r2SCAN meta-GGA gives Fe6AlB2 (space group Immm) a states at the Fermi level per eV per atom of its element (Fe 3d) of 0.59, a states at the Fermi level per eV per atom of its element (Al 3p) of 0.18 and a states at the Fermi level per eV per atom of its element (B 2p) of 0.16.
r2SCAN meta-GGA predicts that Sc2FeCo5B2 (space group P4/mbm) has a states at the Fermi level per eV per atom of its element (Sc 3d) of 0.17, a states at the Fermi level per eV per atom of its element (Fe 3d) of 0.058, a states at the Fermi level per eV per atom of its element (Co 3d) of 0.19 and a states at the Fermi level per eV per atom of its element (B 2p) of 0.092.
r²SCAN+rVV10 gives La2Y3Se4 (space group Immm) a states at the Fermi level per eV per atom of its element (La 5d) of 0.99, a states at the Fermi level per eV per atom of its element (La 4f) of 0.14, a states at the Fermi level per eV per atom of its element (Y 4d) of 0.75 and a states at the Fermi level per eV per atom of its element (Se 4p) of 0.068.
r2SCAN meta-GGA predicts that Y2Pd2Cu (space group C2/m) has a states at the Fermi level per eV per atom of its element (Y 4d) of 0.75, a states at the Fermi level per eV per atom of its element (Pd 4d) of 0.11 and a states at the Fermi level per eV per atom of its element (Cu 3d) of 0.074.
r2SCAN meta-GGA predicts that Sc4AuC2 (space group Cmcm) has a states at the Fermi level per eV per atom of its element (Sc 3d) of 0.60, a states at the Fermi level per eV per atom of its element (Au 5d) of 0.045 and a states at the Fermi level per eV per atom of its element (C 2p) of 0.14.
r2SCAN meta-GGA gives HfTi5Fe4 (space group P4/mmm) a states at the Fermi level per eV per atom of its element (Hf 5d) of 0.92, a states at the Fermi level per eV per atom of its element (Ti 3d) of 0.55 and a states at the Fermi level per eV per atom of its element (Fe 3d) of 0.21.
r2SCAN meta-GGA gives HfNi6Ga6 (space group Immm) a states at the Fermi level per eV per atom of its element (Hf 5d) of 0.88, a states at the Fermi level per eV per atom of its element (Ni 3d) of 0.60, a states at the Fermi level per eV per atom of its element (Ga 4s) of 0.036 and a states at the Fermi level per eV per atom of its element (Ga 4p) of 0.32.
r2SCAN meta-GGA predicts that TbFe2Si2 (space group I4/mmm) has a states at the Fermi level per eV per atom of its element (Tb 5d) of 0.32, a states at the Fermi level per eV per atom of its element (Fe 3d) of 0.31 and a states at the Fermi level per eV per atom of its element (Si 3p) of 0.14.
r2SCAN meta-GGA gives SrYIn4O8 (space group R3m) a states at the Fermi level per eV per atom of its element (Sr 4d) of 0.043, a states at the Fermi level per eV per atom of its element (Y 4d) of 0.014, a states at the Fermi level per eV per atom of its element (In 5s) of 0.15, a states at the Fermi level per eV per atom of its element (In 5p) of 0.050 and a states at the Fermi level per eV per atom of its element (O 2p) of 0.061.
r2SCAN meta-GGA predicts that Hf2Be2Tl (space group Cmmm) has a states at the Fermi level per eV per atom of its element (Hf 5d) of 0.68, a states at the Fermi level per eV per atom of its element (Tl 6s) of 0.006 and a states at the Fermi level per eV per atom of its element (Tl 6p) of 0.25.
r2SCAN meta-GGA predicts that YbGa2Al2 (space group I4/mmm) has a states at the Fermi level per eV per atom of its element (Yb 5d) of 0.26, a states at the Fermi level per eV per atom of its element (Yb 4f) of 0.39, a states at the Fermi level per eV per atom of its element (Ga 4s) of 0.085, a states at the Fermi level per eV per atom of its element (Ga 4p) of 0.17 and a states at the Fermi level per eV per atom of its element (Al 3p) of 0.12.
r2SCAN meta-GGA predicts that Gd2PtAl6Si4 (space group R-3m) has a states at the Fermi level per eV per atom of its element (Gd 5d) of 0.45, a states at the Fermi level per eV per atom of its element (Gd 4f) of 0.032, a states at the Fermi level per eV per atom of its element (Pt 5d) of 0.079, a states at the Fermi level per eV per atom of its element (Al 3p) of 0.14 and a states at the Fermi level per eV per atom of its element (Si 3p) of 0.12.